r2SCAN+rVV10 gives H2 adsorbed on TiN(111), with a full layer of O in the places of the next N (coverage 1.08 per nm², intact) (remark: an idealized termination) a shortest adsorbate-surface H(ads)···Ti(surf) contact (non-bonded) of 3.60 Å and a largest change in d(H–H) from the free to the adsorbed molecule of 0.002 Å.